DFT results

When Ba4PdAg2 (C2/m) is calculated with r2SCAN meta-GGA, the V/N is 40 Å³ per atom.
We ran HSE06 hybrid DFT on Cr₃O(PO₄)₃ (No. 11) and found that its calculated Eg is 0.0 eV.
When Pd₃Pt₅ (No. 123) is calculated with r2SCAN meta-GGA, the ρλ along the worst axis is 5.95 ×10⁻¹⁶ Ω m² and the transport spin polarisation is -4 %.
When La2MgCrO6 (P-1) is calculated with r2SCAN+U, the abs(CQ) for Mg is 1.25 MHz, the highest NQR transition frequency for Mg is 0.368 MHz, the Vzz(Cr) is -8.75 ×10²¹ V/m², the ηQ(Cr) is 0.05, the abs(CQ) for Cr is 31.7 MHz and the highest NQR transition frequency for Cr is 15.9 MHz.
We ran r2SCAN shifted to the HSE06 gap on BaCu₂O₃ (No. 65) and found that its long-wavelength refractive index is 2.32, its electronic contribution to the dielectric constant is 5.40, its index of refraction at 589 nm is 2.53, its long-wavelength refractive-index anisotropy is 0.953, its birefringence Δn at 589 nm is 1.302 and its E_onset (direct absorption, α = 1/μm) is 3.41 eV.
We ran r2SCAN meta-GGA on CsRb₂SiF₇ (No. 127) and found that its E_hull is 0.0 meV/atom, its crystal binding energy relative to isolated atoms is 4.51 eV/atom and its calculated density is 4.09 g/cm³.
We ran r2SCAN meta-GGA on CrPd₁₄Sn (No. 123) and found that its magnetic polarization J is 0.14 T and its spin polarization ratio at the Fermi level is 29 %.
When Pd₃PtSb₂ (No. 36) is calculated with r2SCAN meta-GGA, the palladium 4d density of states at the Fermi energy per eV per palladium atom is 0.15, the platinum 5d density of states at the Fermi energy per eV per platinum atom is 0.14, the antimony 5s density of states at the Fermi energy per eV per antimony atom is 0.047 and the antimony 5p density of states at the Fermi energy per eV per antimony atom is 0.27.
We ran r2SCAN shifted to the HSE06 gap on AgCuO2 (P63/mmc) and found that its calculated energy difference ΔE (absorption onset minus band gap) is 1.30 eV, its E_onset (direct absorption, α = 10/μm) is 2.49 eV, its direct absorption coefficient at 589 nm is 0.11 per μm and its ideal solar cell efficiency η (thickness L = 0.5 μm, direct absorption) is 6.2 %.
We ran r2SCAN+rVV10 on NaPuGe₂Br₈ (No. 10) and found that its me* along b is 6.9 m0.
When C₁₃H₁₂O₂S₂ (No. 4) is calculated with r2SCAN+rVV10, the mean Bader effective charge QB of C is 0.08 e, the mean Bader effective charge QB of H is 0.07 e, the mean Bader effective charge QB of O is -1.19 e and the mean Bader effective charge QB of S is 0.26 e.
When ScMgPd (No. 107) is calculated with r2SCAN meta-GGA, the per-atom electron population of the occupied Sc(3d) states is 1.9, the centroid of the occupied Sc 3d PDOS (EF = 0) is -1.96 eV, the per-atom electron population of the occupied Pd(4d) states is 9.4 and the centroid of the occupied Pd 4d PDOS (EF = 0) is -3.59 eV.
We ran r2SCAN+rVV10 on Ca3HgBr8 (R-3m) and found that its per-atom electron population of the occupied Hg(5d) states is 10, its occupied Hg 5d band center relative to the valence band maximum is -5.40 eV, its per-atom electron population of the occupied Br(4p) states is 5.7 and its occupied Br 4p band center relative to the valence band maximum is -1.45 eV.
When CsB₇O₁₀(OH)₂ (No. 15) is calculated with r2SCAN meta-GGA, the closest H–O contact distance is 0.98 angstrom, the closest B–O contact distance is 1.34 angstrom and the closest Cs–O contact distance is 3.23 angstrom.
We ran r2SCAN meta-GGA on Eu2VO4(SO4) (I-4m2) and found that its total magnetic moment per atom is 0.0 μB/atom.
When LiSbTeO₆ (No. 163) is calculated with r2SCAN meta-GGA, the pressure coefficient of the band gap dE_g/dP is 14.5 meV/GPa, the calculated change in band gap per unit volumetric strain is -0.79 eV, the calculated logarithmic volume derivative of the minimum direct bandgap is -0.65 eV and the inverse volume compressibility is 54.8 GPa.
We ran r2SCAN meta-GGA on potassium tetrafluorogallate (No. 63) and found that its Vzz(K) is -1.70 ×10²¹ V/m², its ηQ(K) is 0.57, its abs(CQ) for K is 2.48 MHz, its highest NQR transition frequency for K is 1.31 MHz, its Vzz(Ga) is -8.76 ×10²¹ V/m² and its ηQ(Ga) is 0.04.
When lutetium orthoniobate (No. 12) is calculated with r2SCAN meta-GGA, the C44 is 15.3 GPa, the C55 is 29.8 GPa, the C66 is 36.6 GPa, the C15 is 2.6 GPa, the C25 is 0.5 GPa and the C35 is 15.3 GPa.
When NbMn4Sn (F-43m) is calculated with r2SCAN meta-GGA (remark: metallic, and in good metals electrons carry most of the heat), the Pugh's ratio B/G is 1.38, the compressional wave velocity is 4.61 km s⁻¹, the vt is 2.80 km s⁻¹, the vm is 3.09 km s⁻¹, the Debye temperature θD is 376 K and the minimum phonon thermal conductivity is 0.95 W m⁻¹ K⁻¹.
When Y₃CSb (No. 65) is calculated with r2SCAN meta-GGA, the imaginary part of the interband dielectric function at 3 eV is 11 and the imaginary part of the interband dielectric function at 5 eV is 9.5.
We ran r2SCAN meta-GGA on Y₂CuAg (No. 225) and found that its imaginary part of the interband dielectric function at 0.5 eV is 50, its imaginary part of the interband dielectric function at 0.75 eV is 51, its imaginary part of the interband dielectric function at 1 eV is 29, its imaginary part of the interband dielectric function at 1.25 eV is 10, its imaginary part of the interband dielectric function at 1.5 eV is 6.3 and its imaginary part of the interband dielectric function at 2 eV is 5.8.
When Mg₃AgAu₂ (No. 164) is calculated with r2SCAN meta-GGA, the compression modulus is 84 GPa.
When MnCrTi3(PO4)6 (P1) is calculated with r2SCAN+U, the Mn local moment is 4.32 μ_B and the Cr local moment is 1.77 μ_B.
We ran r2SCAN meta-GGA on YRh₂Ga (No. 166) and found that its unscreened plasma frequency is 2.78 eV, its √⟨v_F²⟩ is 3.32 ×10⁵ m/s, its figure of merit ρ0λ is 23.0 ×10⁻¹⁶ Ω m², its minimum plasma frequency is 2.32 eV, its ωp,max is 3.53 eV and its electrical resistivity times electron mean free path (ρ·λ) for transport along the best axis is 14.9 ×10⁻¹⁶ Ω m².
We ran r2SCAN meta-GGA on CrFeIr (No. 187) and found that its unscreened plasma frequency is 2.83 eV, its √⟨v_F²⟩ is 2.78 ×10⁵ m/s, its figure of merit ρ0λ is 20.2 ×10⁻¹⁶ Ω m², its minimum plasma frequency is 2.38 eV, its ωp,max is 3.56 eV and its electrical resistivity times electron mean free path (ρ·λ) for transport along the best axis is 13.7 ×10⁻¹⁶ Ω m².
We ran r2SCAN+U on FePtSbO₆ (No. 163) and found that its maximum sphere-projected spin moment is 4.06 μ_B, its mean spin splitting ⟨ΔEs⟩ of the filled bands (topmost 1 eV) is 0.022 eV, its average spin splitting within 1 eV above the conduction band minimum is 0.018 eV and its relative energy of the lowest-lying non-altermagnetic spin structure (lowest altermagnet taken as zero) is 5.8 meV per magnetic atom.
When Zn3Al12Ge (P4/mmm) is calculated with r2SCAN meta-GGA, the unscreened plasma frequency is 9.95 eV, the √⟨v_F²⟩ is 13.3 ×10⁵ m/s, the figure of merit ρ0λ is 7.03 ×10⁻¹⁶ Ω m², the minimum plasma frequency is 9.70 eV, the ωp,max is 10.08 eV and the electrical resistivity times electron mean free path (ρ·λ) for transport along the best axis is 6.82 ×10⁻¹⁶ Ω m².
When Ba₂Ti₂F₁₁ (No. 154) is calculated with HSE06 hybrid DFT, the largest absolute integrated magnetization in any Ti atomic sphere is 0.36 μ_B.
When Zr₆FePt₂ (No. 38) is calculated with r2SCAN meta-GGA, the calculated Eg is 0.0 eV.
We ran r2SCAN meta-GGA on BaIrPdGa2 (P4/nmm) and found that its Re(ε) at 633 nm is -3.2 and its ε2 at 633 nm is 17.
We ran r2SCAN meta-GGA on Sr₂Ni₄InSn₃ (No. 115) and found that its average atomic basin volume of strontium from Bader analysis is 18.7 Å³, its average atomic basin volume of nickel from Bader analysis is 18.1 Å³, its average atomic basin volume of indium from Bader analysis is 22.5 Å³ and its average atomic basin volume of tin from Bader analysis is 25.2 Å³.
We ran HSE06 hybrid DFT on C12H8F2N2 (P21/c) and found that its calculated Eg is 2.5 eV.